Simulation summary

| Formula | System | Method | Remark | Estimated outward kinetic energy of the ejected O atom after a recoil of 10.56 eV [eV] | Estimated outward kinetic energy of the ejected O atom after a recoil of 13.87 eV [eV] |
|---|---|---|---|---|---|
| bare hexagonal La2O3(0001) | recoil ejection of O from the surface, O knocked outward at 0° to the surface normal, no atom higher, 3 O-La bonds to the substrate, 1.20 nm² supercell at 0 K | r²SCAN molecular dynamics | not checked against measurements | 0.45 | 3.82 |